Calculated properties

HfSiO4 (I41/amd), La on Hf's site next to a vacancy of O, charge -2, spin 1/2, about Cs symmetry, nucleus: O with 1 Si at 1.62 Å, 1 Hf at 2.08 Å and 1 La at 2.48 Å, 5.16 Å from the atom with the most spin, mean of 2 alike; DFT-HSE06; net p spin on the atom (in its PAW sphere): 0.009 electrons
monoclinic gallium(III) oxide, Fe substituting for Ga next to Zn substituting for Ga, charge -1, spin 5/2, on the Ga site with 4 O at a mean 1.84 Å and the Ga site with 6 O at a mean 2.00 Å, about C1 symmetry, nucleus: O with 2 Ga at 1.84 to 1.94 Å and 1 Fe at 1.97 Å, 1.97 Å from the atom with the most spin; DFT-HSE06; net p spin on the atom (in its PAW sphere): 0.100 electrons
Si₂N₂O (disilicon dinitride oxide) (Cmc2₁), N antisite on the O site next to a N antisite on the O site, charge +1, spin 1/2, about Cs symmetry, nucleus: N with 1 N at 1.37 Å and 2 Si at 1.84 Å, part of the defect, 1.37 Å from the atom with the most spin; DFT-HSE06; net p spin on the atom (in its PAW sphere): 0.260 electrons
rutile TiO2 (P42/mnm), Rh on Ti's site, charge 0, spin 1/2, about C2h symmetry, nucleus: O with 2 Ti at 1.93 to 1.98 Å and 1 Rh at 1.98 Å, 1.98 Å from the atom with the most spin, mean of 2 alike; DFT-HSE06; net p spin on the atom (in its PAW sphere): 0.034 electrons